Simulation summary

## amorphous ternary oxide containing indium and gallium in a mole ratio of 2 to 1, In atom (bonded to 6 O; 3.38 Å from the defect) at an O vacancy holding one H (charge +1; as H on metal; the missing O was bonded to 2 In and 1 Ga; nearest metals Ga at 1.9 Å, In at 2.1 Å, In at 2.2 Å, In at 3.4 Å and In at 3.6 Å)
LAK on r2SCAN geometries results
remark: such values missed their lab check, which had only other elements; a learned potential made the glass; the sign means little, as η is near 1
quadrupole coupling C_Q of ¹¹⁵In: 304 MHz

## amorphous In-Zn oxide (In:Zn = 2:1), In atom (bonded to 5 O; to 6 O without the defect; 3.60 Å from the defect) at interstitial H (charge -1; as a hydroxyl; nearest metals In at 2.4 Å, In at 2.7 Å, In at 2.7 Å, In at 2.8 Å and Zn at 2.8 Å)
HSE06 on r2SCAN geometries results
remark: such values missed their lab check, which had only other elements; a learned potential made the glass; the structure isn't a minimum in HSE06; it may ionize in a larger cell; metals trap two of the electrons, and in HSE06 such forms are almost never as stable as charge +1
quadrupole coupling C_Q of ¹¹⁵In: -310 MHz

## amorphous In-Zn oxide (In:Zn = 5:1), In atom (bonded to 6 O; 3.83 Å from the defect) at interstitial H (charge -1; as H on metal; nearest metals In at 1.8 Å, In at 2.3 Å, In at 2.4 Å, In at 3.6 Å and In at 3.7 Å)
LAK on r2SCAN geometries results
remark: such values missed their lab check, which had only other elements; a learned potential made the glass; usually not the lowest form at this charge; includes a lasting rearrangement of the glass
quadrupole coupling C_Q of ¹¹⁵In: 121 MHz

## amorphous In-Ga oxide (In:Ga = 3:1), In atom (bonded to 5 O; 2.59 Å from the defect) at interstitial H (charge +1; as a hydroxyl; nearest metals In at 2.4 Å, In at 2.6 Å, Ga at 2.8 Å, In at 2.8 Å and In at 3.0 Å)
r²SCAN results
remark: such values missed their lab check, which had only other elements; a learned potential made the glass; includes a lasting rearrangement of the glass
quadrupole coupling C_Q of ¹¹⁵In: -178 MHz
field-gradient asymmetry η: 0.76